Compound & Symmetry & System & Method & ²⁷Al quadrupolar coupling constant [MHz] & Voronoi spin population of the atom [electrons] \\
\hline
wurtzite AlN & P63mc & O on N's site next to Si on Al's site, charge -1, spin 1/2, about Cs symmetry, nucleus: Al with 4 N at 1.86 to 1.89 Å, 3.04 Å from the atom with the most spin, mean of 2 alike & r2SCAN on HSE06 geometries & 2.15 & 0.005 \\
corundum (Al2O3) & - & substitutional Ir impurity at the Al site, charge -1, spin 1/2, about C1 symmetry, nucleus: Al with 6 O at 1.82 to 2.03 Å, 2.75 Å from the atom with the most spin & PBEsol on HSE06 geometries & -2.01 & 0.002 \\